Simulation summary

## Br2Cl4Cs2Hf (C2/m), +3% (100) biaxial strain
DFT-r2SCAN results
a: 12.74 Å
lattice constant b: 7.654 Å
c: 6.375 Å
ρ: 3.985 g/cm3
mean distance to the closest neighbouring atom: 2.775 Å
shortest Br nearest-neighbour distance: 2.626 Å